According to r2SCAN, Zr7Co2Au2 (Imm2) has an absorption of a small sphere in water (400 to 700 nm) of 15 μm²/μm³ and an absorption of a small sphere in water (700 to 1350 nm) of 4.5 μm²/μm³. According to r2SCAN+rVV10, BaSn2P2 (R-3m) has an absorption of a small sphere in water (400 to 700 nm) of 7.1 μm²/μm³ and an absorption of a small sphere in water (700 to 1350 nm) of 1.9 μm²/μm³. At the r2SCAN level, Ti5Ir6In (Cmmm) shows a wavelength (dip in reflectance) of 690 nm and a reflectance (dip in reflectance) of 53 %. According to r2SCAN, Mg2Rh3O8 (C2/m) has an energy of formation of -1.47 eV/atom.